DFT results

DFT (PBEsol) predicts that wurtzite AlN with In on 16.7% of the cation sites and Y on 16.7% of the cation sites (stress-free, one quasi-random Al32In8Y8N48 cell) has a longitudinal wave velocity along the c axis at constant electric displacement of 7.95 km/s.

transition-state theory on RPBE with PBEsol's prefactor predicts that one adsorbed Mo atom at a step along the close-packed direction of Mo(110) with an alternating Mo–Ni edge (remark: the same calculation in r2SCAN+rVV10 missed its lab check on barriers; the adatom is metastable, as it's lower once it enters or rearranges the surface; the added element's arrangement is assumed) has an on-terrace surface-diffusion hopping rate per path at 25 °C of 18 s⁻¹, an on-terrace surface-diffusion hopping rate per path at 100 °C of 3000 s⁻¹, an on-terrace surface-diffusion hopping rate per path at 250 °C of 1e+06 s⁻¹ and an on-terrace surface-diffusion hopping rate per path at 400 °C of 2.7e+07 s⁻¹.

ωB97M-V/SMD//B3LYP-D4 predicts that Si–O bond cleavage in Si(OH)3-OGe(OH)3 (a cluster model of SiGe oxide) by H3PO4 in aqueous solution (plus 3 explicit H2O, etchant conc. 1 M, proceeding associatively) (remark: this method missed its lab check; the change with temperature is unreliable) has a ΔG‡ at 80 °C (maximum rise in G from the reactants or any prior minimum) of 75.5 kJ mol⁻¹, a base-10 logarithm of the per-bond Eyring rate in s⁻¹ at 80 °C and an etchant concentration of 1 mol L⁻¹ of 1.7, a ΔG‡ at 160 °C (maximum rise in G from the reactants or any prior minimum) of 95.8 kJ mol⁻¹ and a base-10 logarithm of the per-bond Eyring rate in s⁻¹ at 160 °C and an etchant concentration of 1 mol L⁻¹ of 1.4.

RPBE predicts that manganese at the coincidence-lattice interface between Cu(111) and the N-terminated (000-1) face of wurtzite-structure AlN (solute coverage 1 atom per 0.72 nm², 13:9 coincidence cell, 13.9° rotation, AlN strained -2.2% and -2.2%) (remark: the same calculation in r2SCAN missed its lab check; an idealized interface, with no sites tried inside the AlN; the fracture surfaces are metastable; the conductor would break within itself first) has a Rice-Wang change in cleavage work per impurity atom (negative when embrittling), impurity left on the Cu side of the cleaved interface of 0.55 eV.

ωB97M-V/C-PCM//B3LYP-D4 gives the aqueous cleavage of the Si-Si bond of Si(OH)-Si across the dimer of a nine-atom cage cut from Si(100) and capped with H (a cluster model of silicon) by HF (plus 3 explicit H2O, etchant conc. 1 M, proceeding associatively) (remark: this method missed its lab check; in ωB97M-V/SMD it lies below a neighboring minimum, so is no barrier from that side) a Gibbs activation energy ΔG‡ of TS1 measured from the separate reactants (2 H transfers with formation of the Si-F bond, 25 °C) of 61.9 kJ mol⁻¹.

HSE06-D3(BJ)//r²SCAN+rVV10 predicts that the reaction N-H* + MoCl5 → N-MoCl4* + HCl on amorphous Si3N4 with 4.3×10¹⁴ cm⁻² NH2 and 4.3×10¹⁴ cm⁻² NH (1.16 nm² surface unit cell) (remark: r2SCAN+rVV10 missed its lab check on barriers; includes a surface proton's move; its edge-sharing tetrahedra may be unusually reactive; one patch of a glass that a learned potential made; the slab has a lower form) has an activation barrier from the adsorbed state of 1.56 eV.

r²SCAN+rVV10 predicts that cubic (zinc blende) GaN with 2.08% cation substitution by Be and 2.08% anion substitution by O (relaxed lattice parameters and positions (zero stress), one Ga47BeN47O SQS, no configurational averaging) has an effective coordination number around Ga of 4.0, a mean bond length at Ga sites of 1.942 Å, an effective coordination number around Be of 3.1, a mean bond length at Be sites of 1.741 Å, an effective coordination number around N of 4.0 and a mean bond length at N sites of 1.937 Å.

LAK on r²SCAN geometries predicts that a Zn atom (bonded to 4 O and 1 H; to 5 O without the defect; 2.03 Å from the defect) at an O vacancy holding two H (charge 0; as two H on metals; the missing O was bonded to 2 In and 1 Zn; nearest metals In at 2.0 Å, Zn at 2.3 Å, In at 2.4 Å, Ga at 2.8 Å and Ga at 3.4 Å) in amorphous oxide with a metal composition of In:Ga:Zn = 3:2:1 (remark: such values missed their lab check; a learned potential made the glass) has a ⁶⁷Zn quadrupole coupling constant (C_Q) of 24.0 MHz.

r²SCAN+rVV10 gives a surface O atom (bonded to H and Ta; donating an H bond to O; 1.2 Å below the surface's top heavy atom; one of 3 alike) of amorphous Ta2O5 with 4.7 OH groups/nm² (remark: one small patch, and a learned potential made the glass; the surface is metastable, as it has a lower form) a length of the O–H bond of 0.98 Å, a length of the O–Ta bond of 1.90 Å and a H···O distance of the donated hydrogen bond of 1.95 Å.

harmonic transition-state theory on rev-vdW-DF2 predicts that the reaction BH2OC(CF3)(CHC(CF3)(O))* → BHOC(CF3)(CHC(CF3)(O))* + H* on Ir(111) (remark: this method missed its lab check on barriers; the saddle has no imaginary mode on a rigid slab; the barrier may be too low, as DFT didn't follow the whole path; the barrier may be far too high, as the path may not begin at the reactant's lowest pose) has a common logarithm of the rate constant of the back reaction in s⁻¹ per site, at 300 °C and unit coverages of 5.7 and a log10 of the reactive sticking coefficient at 300 °C of 0.0.

rev-vdW-DF2 gives solid Ga(C7H13N2)(Me)2 (C7H13N2 has SMILES CN=C(C)C=C(C)[N-]C) (molecular crystal, space group Pmmn, 2 formula units per primitive cell, hypothetical packing copied from the Al analogue) (remark: this method missed its lab check on differences between like compounds) a ΔE_ZPE (gas minus crystal) of -4.2 kJ mol⁻¹.

B2GP-PLYP-D3(BJ)//ωB97X-D3(BJ) predicts that the gas-phase ion-pair dissociation e⁻ + ZnFI → ZnI⁺ + F⁻ + e⁻ (remark: not checked against measurements) has an Eth (thermochemical, 0 K) of 9.97 eV.

r²SCAN on a learned potential's geometries gives an extra O atom in amorphous Ru50Ta50 (mean over cells) (remark: a learned potential made the glass; too high, as those sites weren't relaxed in DFT) a median energy of its other sites above the most stable of 1.72 eV.

DFT (r2SCAN) predicts that HfO2 (P21/c) (baddeleyite structure, axes a < b < c, β = 100°, in tension along [100], other stresses relaxed) has a lateral strain ε_lat normal to the plane containing the load axis and [010] at 1% longitudinal tensile strain of -0.1 %, a lateral strain ε_lat normal to the plane containing the load axis and [010] at 2.5% longitudinal tensile strain of -0.3 %, a lateral strain ε_lat normal to the plane containing the load axis and [010] at 5% longitudinal tensile strain of -0.8 %, a lateral strain ε_lat normal to the plane containing the load axis and [010] at 7.5% longitudinal tensile strain of -1.4 %, a lateral strain ε_lat normal to the plane containing the load axis and [010] at 8.8% longitudinal tensile strain of -1.7 % and a lateral strain ε_lat normal to the plane containing the load axis and [010] at 10% longitudinal tensile strain of -2.1 %.

ωB97M-V//ωB97X-D3(BJ) predicts that the gas-phase dissociation Si(nBu)F2⁺ → SiF2⁺ + nBu (remark: not checked against measurements) has a ΔE_diss(0 K) of 5.44 eV.

HSE06 on r²SCAN geometries gives an O atom (neighbours Zn at 1.87 Å (which has 3 O), Zn at 2.02 Å (4 O), In at 2.13 Å (6 O); 2.38 Å from the defect) with the most spin in its sphere at interstitial H (charge 0; as H on metal; nearest metals Zn at 1.7 Å, Zn at 1.8 Å, Ga at 2.6 Å, Ga at 3.3 Å and Zn at 3.3 Å) in amorphous InGaZnO4 of low density (5.53 g/cm³) (remark: a learned potential made the glass; this form is never the stable one in HSE06) a ¹⁷O a_iso of -37.0 MHz, a smallest-magnitude principal value of the ¹⁷O hyperfine tensor of 22.0 MHz, an intermediate-magnitude principal component of the oxygen-17 hyperfine interaction of 22.0 MHz and a principal ¹⁷O HFCC (largest in magnitude) of -154 MHz.

transition-state theory on rev-vdW-DF2//r²SCAN+rVV10 predicts that the reaction O-H* + MoO2Cl2 → O-MoO2Cl* + HCl at a full inhibitor layer of (3-aminopropyl)triethoxysilane (bound by APTES + H* → SiC7H18NO2* + C2H6O; 1.4 per nm²) on amorphous SiO2 with 4.1 OH/nm² (1.45 nm² slab cell, gas phase at 10 Pa) (remark: not checked against measurements; an unconfirmed saddle; one patch of a glass that a learned potential made; the separated products may be too high; the slab has a lower form; with estimated vibrations) has a log10 of the net rate per site in s⁻¹ at 250 °C, ignoring competing reactions of -4.6, a log10 of the net rate per site in s⁻¹ at 400 °C, ignoring competing reactions of -3.8 and a log10 of the net rate per site in s⁻¹ at 550 °C, ignoring competing reactions of -3.3.

LAK + defect scattering theory gives an aluminum vacancy (VAl) in Ru2Al3 (I4/mmm, tetragonal) (Wyckoff position 2a of Al) (remark: not checked against measurements) an isotropic average of the dilute-limit defect resistivity per at.% of 28.5 μΩ cm per at.%.

RPBE predicts that a single adsorbed Co atom on Co(0001) surface-alloyed with Ni to 25% of the top layer (remark: the added element's arrangement is assumed) has a shortest distance to an Co atom at the most stable adsorption site of 2.28 Å, an adatom height at the lowest-energy site, relative to the outermost atom of the clean surface of 1.68 Å, a net Bader charge at the lowest-energy adsorption site of 0.06 e and a magnitude of the adatom's Hirshfeld magnetic moment (spin only) at the lowest-energy site of 2.16 μ_B.

harmonic transition-state theory on rev-vdW-DF2 predicts that cyclo[CH(O)CHCHCHCHCH]_ads → cyclo[CCHCH(O)CHCHCH]_ads + H_ads at the ruthenium (10-15) surface (remark: this method missed its lab check on barriers) has a log10(kf/s⁻¹) at 200 °C of 7.3, a log10(kf/s⁻¹) at 300 °C of 8.3, a log10(kf/s⁻¹) at 400 °C of 9.0 and a common logarithm of the rate constant of the back reaction in s⁻¹ per site, at 300 °C and unit coverages of 7.2.

CCSD(T)//ωB97X-D3(BJ) predicts that the gas-phase dissociative ionization e⁻ + iPrOH → (CH3)2COH⁺ + H + 2 e⁻ (parent molecule: isopropanol) has an Eth (thermochemical, 0 K) of 10.16 eV.

r²SCAN with semicore states predicts that an O atom (bonded to 4 In at 2.12 to 2.37 Å) in amorphous oxide with a metal composition of In:Ga:Zn = 10:1:1 (quenched structure 1, no defects) (remark: such values missed their lab check; a learned potential made the glass) has a ¹⁷O quadrupole coupling constant (C_Q) of 2.50 MHz.

RPBE on r²SCAN+rVV10 geometries predicts that the short-circuited HfN(111)/wz-Al0.67Sc0.33N(0001)/HfN(111) heterostructure with each electrode terminated by its N plane (film thickness 8 cation planes, less abundant cation ordered in zigzag chains, rock-salt-structured HfN strained in-plane to match the film, atomically sharp interfaces, single-domain state) (remark: not checked against measurements; an electrode reconstructed) has a through-thickness electric field in the film (positive along P, negative against it) of -4.4 MV/cm.

optB88-vdW//rev-vdW-DF2 gives SiF3I* → SiF3* + I* on the Si-terminated tetragonal MoSi2(112) surface (remark: not checked against measurements) a reaction energy for separately adsorbed reactants and products of -1.41 eV.